wurtzite-structure GaN with 25% of its cation sites occupied by Dy, stress-free, one quasi-random Ga36Dy12N48 cell, single domain / DFT (LDA) (remark: not checked against measurements) / elastic constant C11: 264 GPa / elastic constant C12: 134 GPa / elastic constant C13: 121 GPa / elastic constant C33: 253 GPa / elastic constant C44: 68 GPa
wurtzite-structure Ga0.75Sc0.25N with 16.7% of its cation sites occupied by In, stress-free, one quasi-random Ga28Sc12In8N48 cell, single domain / DFT (LDA) (remark: not checked against measurements) / elastic constant C11: 280 GPa / elastic constant C12: 139 GPa / elastic constant C13: 123 GPa / elastic constant C33: 250 GPa / elastic constant C44: 71 GPa